Computed values

crystal & symmetry & case & functional & remark & valence band maximum below the vacuum level [eV] \\
\hline
monoclinic O6ThTiZr (010) surface & Cm & 7.8 Å thick film & HSE06 hybrid DFT & - & 7.13 \\
wurtzite BP (10-10) surface & - & 11.0 Å thick film & r²SCAN+D4 & - & 5.17 \\
MgZnSSe & P63mc & (10-10) surface, 10.4 Å film & N12-SX & - & 6.13 \\
tetragonal Al2GaInP4 (100) surface & I-42m & 13.9 Å thick film & DFT-LDA & - & 5.51 \\
orthorhombic S4SnZr & Pmn21 & nanosheet, number of layers: 2 & rev-vdW-DF2 & - & 6.68 \\
Y2Ge3N4O3 & P-421m & (100) surface, 7.8 Å film & DFT (PBEsol) & - & 4.75 \\
RbKCdO2 & I4mm & (110) surface, 11.3 Å film & HSE06 hybrid DFT & - & 4.80 \\
Sc2S3 & C2/c & (010) surface, 21.7 Å film & WC & - & 5.59 \\
K2NaNbSe4 & I-42m & (100) surface, 12.0 Å film & HSE06 hybrid DFT & - & 6.15 \\
InAlS2 & Ima2 & (010) surface, 13.5 Å film & HSE06 hybrid DFT & - & 5.18 \\
YSeO3F & P21/c & (001) surface, 7.0 Å film & vdW-DF3-opt2 & - & 6.77 \\
SnZnSSe & R3m & sheet, 3 layers & HSE06@PBE & doubtful & 5.41 \\
orthorhombic AlGa3InP5 (100) surface & Imm2 & 5.9 Å thick film & HSE06 hybrid DFT & - & 5.70 \\
orthorhombic Cd2Hg3S3Se2 (010) surface & Imm2 & 4.2 Å thick film & r2SCAN meta-GGA & - & 5.76 \\
cubic Br6Rb2Zr (111) surface & Fm-3m & 6.1 Å thick film & r2SCAN meta-GGA & - & 6.74 \\
rhombohedral BiInSe2 (11-20) surface & R3m & 8.4 Å thick film & LAK & - & 4.78 \\